First-principles data

Crystal, Symmetry, Theory, Average energy of the polar longitudinal-optic modes [meV]
hexagonal antiperovskite Ba3SbN, "P6_3/mmc, No. 194", r²SCAN+rVV10 and r²SCAN, 26
NaInSe2, R-3m, DFT (r2SCAN), 26
InAlSe3, Cmc21, r²SCAN+rVV10 and r²SCAN, 27
CaAg2SiS4, "I222, No. 23", DFT (r2SCAN), 25
SmSF, P4/nmm, DFT (r2SCAN), 43
BaAl2GeS6, "P1, No. 1", DFT (r2SCAN), 22
Si3As4, "P-43m, No. 215", DFT (r2SCAN), 43
ordered SiTe1.5S0.5, "Cm, No. 8", r²SCAN+rVV10 and r²SCAN, 45
GeAsS, "Pnna, No. 52", r²SCAN+rVV10 and r²SCAN, 24
CdSc2S4, Fd-3m, DFT (r2SCAN), 42
CsDyS2, R-3m, r²SCAN+rVV10 and r²SCAN, 33
PbSb2Te4, "R-3m, No. 166", r²SCAN+rVV10 and r²SCAN, 15
Cu3TeS3F, "R3m, No. 160", DFT (r2SCAN), 20
KCd4P3, "R-3m, No. 166", DFT (r2SCAN), 23
Zr3Ni4Sb2As2, "I-42m, No. 121", DFT (r2SCAN), 30
calcium hafnate, "Imma, No. 74", DFT (r2SCAN), 64
Sr3InRhO6, "R-3c, No. 167", DFT (r2SCAN), 51
Ba2Ca2Sb2O, "I4/mmm, No. 139", r²SCAN+rVV10 and r²SCAN, 25
stannite CuZn2InS4, -, DFT (r2SCAN), 38
Ba2GaSbO, P21/m, r²SCAN+rVV10 and r²SCAN, 22
BiMgO(AsO4), "P-1, No. 2", DFT (r2SCAN), 55
CaSbF5, Cc, DFT (r2SCAN), 52
KPrTe4, "P4/nbm, No. 125", r²SCAN+rVV10 and r²SCAN, 18
C5H4O4, "Cmcm, No. 63", r²SCAN+rVV10 and r²SCAN, 33
CuAu-ordered GaAlN2, P-4m2, DFT (r2SCAN), 100
SiP2S6, "R3, No. 146", r²SCAN+rVV10 and r²SCAN, 42
CdInPS, "R3m, No. 160", r²SCAN+rVV10 and r²SCAN, 38
Mo3Te2Se4, "P3m1, No. 156", r²SCAN+rVV10 and r²SCAN, 32
MgGa2SnN4, "I-42m, No. 121", DFT (r2SCAN), 85
La3AgSiS7, P63, DFT (r2SCAN), 33
BaCu2Se2, Pnma, DFT (r2SCAN), 19
Ba2TiSnO6, "Fm-3m, No. 225", DFT (r2SCAN), 75